Computed values

With r²SCAN+rVV10, we obtain for NH adsorbate on a bare m-ZrO₂(-111) slab (intact molecule, surface coverage 0.75 nm^-2) a shortest N(adsorbate)-Zr(surface) bond length of 2.28 angstrom, a shortest N(adsorbate)-O(surface) bond length of 1.48 angstrom and a largest change in nitrogen-hydrogen bond length on adsorption of -0.022 angstrom.